monoclinic hafnium(IV) oxide, complex formed by a substitutional Ti impurity at the Hf site and a N interstitial defect (Ti$_{Hf}$–N$_{i}$), lowest-energy structure taken separately for each charge by HSE06 (remark: not checked against measurements) => defect relaxation volume in charge state -1 at E$_F$ = E$_{VBM}$ 2.7 Å3, defect relaxation volume in charge state -1 at E$_F$ = E$_{CBM}$ 2.6 Å3, dΔE_f/dε for (001) in-plane biaxial strain (positive in tension), q = -1, ε$_F$ = 0 at the VBM 66 meV/%, strain derivative of the defect formation energy under uniaxial tension along [100], charge state -1, Fermi level at the VBM -42 meV/%
diamond cubic elemental silicon (space group Fd$\bar{3}$m), Ta interstitial defect (Ta$_{i}$), lowest-energy structure taken separately for each charge by r2SCAN => relaxation volume in charge state 0 6.3 Å3, slope of the defect formation energy versus biaxial strain in the (001) plane (tensile positive) for charge state 0 -48 meV/%, strain derivative of the defect formation energy for uniaxial stress along [110] (tensile strain positive), charge state 0, minimum over defect orientations -27 meV/%, dE_f/dε for uniaxial stress ∥ [110] (ε > 0 in tension, q = 0, max. over orientations) -18 meV/%
4H-carborundum, complex formed by a substitutional O impurity at the C site and a substitutional P impurity at the Si site (OC–PSi), lowest-energy structure taken separately for each charge by r2SCAN (remark: the pair may not be bound; not checked against measurements) => defect relaxation volume in charge state +3 at E$_F$ = E$_{VBM}$ -0.8 Å3, defect relaxation volume in charge state +3 at E$_F$ = E$_{CBM}$ 0.3 Å3, dΔE_f/dε for (001) in-plane biaxial strain (positive in tension), q = +3, ε$_F$ = 0 at the VBM -128 meV/%, dE_f/dε for uniaxial stress ∥ [100] (ε > 0 in tension, q = +3, E$_F$ = E$_{VBM}$, min. over orientations) -82 meV/%, formation energy change per unit tensile strain under [100] uniaxial stress, highest value over orientations, q = +3, E$_F$ at the valence band maximum 11 meV/%